DFT results

α-quartz silica, N_i, charge -2, spin 1/2, about C1 symmetry, nucleus: O with 2 Si at 1.71 to 1.76 Å, part of the defect, 2.14 Å from the atom with the most spin
functional: HSE06
remark: this charge is never the stable one
smallest-magnitude principal value of the ¹⁷O hyperfine tensor: 20.9 MHz
¹⁷O principal hyperfine coupling constant (middle by magnitude): 21.7 MHz
largest-magnitude principal value of the ¹⁷O hyperfine tensor: -114 MHz
core contribution to the ¹⁷O Fermi contact term: 38.0 MHz

tetragonal strontium titanate (I4/mcm), Al_Ti, charge +1, spin 1, about C1 symmetry, nucleus: O with 1 Al at 1.94 Å, 1 Ti at 2.15 Å and 3 Sr at 2.75 to 2.82 Å, with the most spin, mean of 2 alike
functional: HSE06
remark: some of the distortion may be the host's own
smallest-magnitude principal value of the ¹⁷O hyperfine tensor: 34.8 MHz
¹⁷O principal hyperfine coupling constant (middle by magnitude): 35.2 MHz
largest-magnitude principal value of the ¹⁷O hyperfine tensor: -129 MHz
core contribution to the ¹⁷O Fermi contact term: 46.5 MHz

monoclinic HZO (Pc), La_Zr, polar orthorhombic phase, Hf and Zr in alternate (001) planes, charge +2, spin 3/2, about C1 symmetry, nucleus: O with 2 Zr at 2.16 to 2.20 Å, 1 Hf at 2.25 Å and 1 O at 2.30 Å, with the most spin
functional: HSE06
remark: a lower, rearranged state exists; the ground state is unsure; the defect's images may have set the spin's place
smallest-magnitude principal value of the ¹⁷O hyperfine tensor: 11.7 MHz
¹⁷O principal hyperfine coupling constant (middle by magnitude): 13.9 MHz
largest-magnitude principal value of the ¹⁷O hyperfine tensor: -82.8 MHz
core contribution to the ¹⁷O Fermi contact term: 28.1 MHz

monoclinic HfO2 (P21/c), Mg on Hf's site, charge -1, spin 1/2, about C1 symmetry, nucleus: O with 3 Hf at 2.03 to 2.16 Å, 2.82 Å from the atom with the most spin
functional: HSE06
remark: this charge is never the stable one
smallest-magnitude principal value of the ¹⁷O hyperfine tensor: -0.08 MHz
¹⁷O principal hyperfine coupling constant (middle by magnitude): 0.27 MHz
largest-magnitude principal value of the ¹⁷O hyperfine tensor: -19.4 MHz
core contribution to the ¹⁷O Fermi contact term: 5.36 MHz